First-principles data

formula  case  theory  remark  result
t-HfO2 (100) slab in vacuum (P42/nmc, 8 cation layers)  indices for (a, b, c) = (3.6, 3.6, 5.2) Å, 5 H2O(ads) per 37 Å² on each side  r²SCAN+rVV10  this method missed its lab check; it may have no barrier to the lower form; rough, as the bare film leaves this phase; only metastable  energy change from the bare film (per H2O taken up, negative if favorable) -1.134 eV
a free-standing (100) film of 2 cation layers cut from polar orthorhombic (Pca21) Hf0.5Zr0.5O2  polar axis c, Hf and Zr in alternate planes, with 2 H2O taken up on each face per 26 Å² cell  one-shot HSE06 on r²SCAN+rVV10 orbitals and geometries  the same calculation in r2SCAN+rVV10 missed its lab check; rough, as the bare film leaves this phase  energy change from the bare film (per H2O taken up, negative if favorable) -0.988 eV
freestanding (001)-oriented ZrO2 thin film 6 cation layers thick, cut from the ferroelectric orthorhombic Pca2_1 phase  polar direction c, strained +3% along both in-plane directions, compensating ions added per 28 Å² cell: 1 OH⁻ on the positive side, 1 H⁺ on the negative side  r²SCAN on r²SCAN+rVV10 geometries  not checked against measurements; includes the effect of the field from its faces' net charge; rough, as the bare film leaves this phase  energy change from the bare film (per pair of charges put on the faces, taking up H2O, negative if favorable) -0.457 eV